DFT results

* an O vacancy near the interface of HfO2 on Ge(001), 1.1 Å into the amorphous HfO2 from interface 2, the lower (001) face of Ge against HfO2, at a site bonded to 1 Ge + 1 Hf, Fermi level at the VBM of Ge, against O2 molecules: HISS (remark: one site in one model; includes a wider rearrangement of the stack; a nearby site is lower; a lower state of another sort isn't counted; not converged with the cell's size; not checked against measurements) formation energy (charge 0) 3.27 eV
* C* on Al/Ru-terminated RuAl(110): RPBE//rev-vdW-DF2 (remark: the same calculation in rev-vdW-DF2 missed its lab check) formation energy (against CH4(g) and H2(g)) 1.55 eV
* Sn on Ga's site near the interface of amorphous Al2O3 on amorphous InGa3Zn2O8, 4.3 Å into the amorphous InGa3Zn2O8 from interface 1, at a site bonded to 4 O, Fermi level at the VBM of amorphous InGa3Zn2O8, against grey Sn and α-Ga: hybrid DFT (HSE06) (remark: one site in one model; includes a wider rearrangement of the stack; not converged with the cell's size; a hybrid's energy for a metal is a doubtful reference; not checked against measurements) formation energy (charge +1) -2.30 eV
* a Ga vacancy near the interface of pseudomorphic Al0.25Ga0.75N on GaN(0001), 1.6 Å into the Al0.25Ga0.75N from interface 1, the Ga face, (0001), of GaN against Al0.25Ga0.75N, at a site bonded to 4 N, Fermi level at the VBM of GaN, against α-Ga: hybrid DFT (HSE06) (remark: one site in one model; a hybrid's energy for a metal is a doubtful reference; not checked against measurements) formation energy (charge 0) 7.82 eV, formation energy (charge -1) 9.21 eV, formation energy (charge -2) 10.94 eV, formation energy (charge -3) 13.16 eV
* Ru(CO) adsorbed on Ru/Si-terminated CsCl-type RuSi(110) precovered with 8.2 SiCl per nm², surface cell area 0.97 nm²: rev-vdW-DF2 (remark: this method missed its lab check on clean surfaces; the layer rearranges into a higher form than its reference, and a lower one may exist; the layer has a lower arrangement that the search missed; the search may have missed a lower arrangement of the layer; the layer is metastable) formation energy (against Ru(s), CH4(g), H2O(g) and H2(g)) -0.79 eV, change in adsorption energy from the clean surface (positive if weaker) -3.38 eV
* COOH adsorbed on Ru(0001) already carrying 5.9 O adatoms per square nanometre, surface cell area 1.02 nm²: RPBE//rev-vdW-DF2 (remark: the same calculation in rev-vdW-DF2 missed its lab check on clean surfaces) formation energy (against H2O(g), CH4(g) and H2(g)) 2.24 eV, change in adsorption energy from the clean surface (positive if weaker) 0.37 eV
* P on In's site near the interface of Al2O3 on In-terminated InP(001), 3.0 Å into the InP from interface 1, the upper cation-terminated (001) face of InP against Al2O3, at a site bonded to 4 P, Fermi level at the VBM of InP, against black P and tetragonal In: hybrid DFT (HSE06) (remark: one site in one model; includes a wider rearrangement of the stack; not converged with the cell's size; a hybrid's energy for a metal is a doubtful reference; not checked against measurements) formation energy (charge 0) 2.04 eV
* SiH2I adsorbed on Si-terminated tetragonal MoSi2(112) precovered with 3.6 (Cp) per nm², surface cell area 1.65 nm²: optB88-vdW//rev-vdW-DF2 (remark: the same calculation in rev-vdW-DF2 missed its lab check on clean surfaces; the layer rearranges into a higher form than its reference, and a lower one may exist; the search may have missed a lower arrangement of the layer) formation energy (against SiH4(g), HI(g) and H2(g)) -0.84 eV
* interstitial O in amorphous In-Ga-O with an In/Ga atomic ratio of 1/1, site adopting a peroxide structure at charge 0, where one O sits 1.94 Å from Ga and 2.27 Å from In, and the other 1.89 and 2.07 Å from two Ga, electron chemical potential at the CBM, energies relative to ½O2: HISS (remark: a learned potential made the glass; not checked against measurements, and a related check on crystals missed; a single hole may be bound too weakly; one site in one model) formation energy (charge -1) 0.14 eV
* Rh adatom on P/Rh(111) at a precoverage of 6.0 P per nm², surface cell area 1.01 nm²: r2SCAN+rVV10//rev-vdW-DF2 (remark: the same calculation in rev-vdW-DF2 missed its lab check on clean surfaces; the surface itself rearranges; the slab's lower magnetic state isn't used) formation energy (against Rh(s)) 0.16 eV, change in adsorption energy from the clean surface (positive if weaker) -1.46 eV
* atomic H adsorbed on Si-terminated CoSi2(111) precovered with 3.4 acac per nm², 1.49 nm² cell, acac: acetylacetonate: RPBE//rev-vdW-DF2 (remark: the same calculation in rev-vdW-DF2 missed its lab check on clean surfaces; the surface itself rearranges; the layer rearranges into a lower form than its reference) formation energy (against H2(g)) -0.08 eV
* substitutional Ga on an Hf site near the amorphous HfO2/amorphous InGa3Zn2O8 interface, 1.9 Å into the amorphous HfO2 from interface 1, at a site bonded to 6 O, Fermi level at the VBM of amorphous InGa3Zn2O8, against α-Ga and hcp Hf: HISS (remark: one site in one model; not converged with the cell's size; a hybrid's energy for a metal is a doubtful reference; not checked against measurements) formation energy (charge +1) 4.63 eV